formula	space group	case	theory	remark	result
the reaction AlH(Cp)* → AlH* + (Cp)* on Al-terminated NiAl(100)	-	-	optB88-vdW//rev-vdW-DF2	the same calculation in rev-vdW-DF2 missed its lab check; an adsorbate's ring lies on the surface, and has nearly left its metal; the barrier may be far too high, as the path may not begin at the reactant's lowest pose; no saddle, as the path falls straight to the products	energy of the proposed path's top above the adsorbed reactant 0.62 eV
rearranged form of bare monoclinic HfO2(001), then modified (added HCl: 2.8 per nm²)	-	recoil ejection of HfCl from the surface, kick along the outward normal to the group HfCl as a whole, which has 5 Hf-O bonds to the surface and whose Hf lies 2.05 Å below the highest atom, 1.06 nm² cell at 0 K, one trajectory after a recoil of 17.85 eV, the departing fragment being the kicked atoms with any ligands that hung on them, less any that have broken away	r2SCAN molecular dynamics	-	rise of the departing fragment (at 13.3 fs) 0.52 Å; rise of the departing fragment (at 26.8 fs) 1.03 Å; rise of the departing fragment (at 41.8 fs) 1.54 Å; rise of the departing fragment (at 56.8 fs) 2.02 Å; rise of the departing fragment (at 74.8 fs) 2.52 Å; rise of the departing fragment (at 95.8 fs) 3.02 Å
α-quartz GeO$_2$	-	nearest-neighbor Y$_\text{Ge}$–F$_\text{O}$ pair, charge +1, spin 1/2, about C1 symmetry, nucleus: Y with 5 O at 2.00 to 2.76 Å and 1 F at 2.19 Å, part of the defect, 2.63 Å from the atom with the most spin	r2SCAN on HSE06 geometries	-	net spin on the atom (in its Voronoi cell) -0.006 electrons
2H-AlN	-	nearest-neighbor Zr$_\text{Al}$–Sc$_\text{Al}$ pair, charge 0, spin 1/2, about C1 symmetry, nucleus: Sc with 4 N at 2.05 to 2.10 Å, part of the defect, 3.02 Å from the atom with the most spin	DD-PBE0 on HSE06 geometries	-	net spin on the atom (in its Voronoi cell) 0.288 electrons
perovskite BaTiO$_3$ with 2 K on the Ba site and 1 O vacancy in 8 formula units	-	lowest arrangement found, stress-free, space group Cm, pseudocubic axes a ≤ b ≤ c	LDA	not checked against measurements; includes local shifts around the defects	mean polar displacement of Ti along a 0.069 Å; mean polar displacement of Ti along b 0.069 Å; mean polar displacement of Ti along c 0.088 Å
pre-reaction complex of the gas-phase protolysis InCl$_3$ + PH$_3$ → In(PH$_2$)Cl$_2$ + HCl	-	singlet	PBE0-D3(BJ)//ωB97X-D3(BJ)	not checked against measurements	enthalpy at 298 K relative to the separated reactants -71.0 kJ/mol
tetragonal TiAlN$_2$	I4$_1$/amd, #141	vacancy-mediated Rh diffusion on the N sublattice, an ordered alloy	optB86b-vdW on r2SCAN geometries	the same calculation in r2SCAN missed its lab check; diffusion in real samples may be far faster	activation energy of diffusion with equilibrium vacancies (against N2) 6.59 eV
amorphous SiO2 with 4.1 Si-CH3 per nm²	-	reacted atomic N (turned into CH3N (with CH3 from the slab, on Si)), coverage 0.69 per nm²	r2SCAN on r2SCAN+rVV10 geometries	one small patch, and a learned potential made the glass; other products may be lower	shift of the vacuum level by the adsorbate (relative to the adsorbate-free surface) 0.15 eV